DFT results

α-cristobalite SiO2(101) with 4.9 single silanols per nm², band of the Mo-N stretch of N bonded to C and Mo (mixed with the rock of CH3 bonded to C; C-N stretch of N bonded to C and Mo; one mode per cell) at the reacting site after the step O-H* + Mo(NtBu)2(NMe2)2 → O-Mo(NtBu)2(NMe2)* + HNMe2, 1.6 nm² cell
functional: PBEsol
remark: not checked against measurements; the product may have lower forms; rough, from few k-points
infrared intensity (per cell, summed over both in-plane directions): 85 km/mol

hydrogen-terminated silicon (100)-(2×1) with one hydrogen atom at each end of every dimer, band of the symmetric Si-Cl stretch of Cl bonded to Si (mixed with the Si-Si stretch of Si bonded to C, two Cl and Si; one mode per cell) at the reacting site after the step Si-H* + Si(nPr)Cl3 → Si-Si(nPr)Cl2* + HCl, 1.2 nm² cell
functional: PBEsol
remark: not checked against measurements; the product may have lower forms; rough, from few k-points
infrared intensity (per cell, summed over both in-plane directions): 9.3 km/mol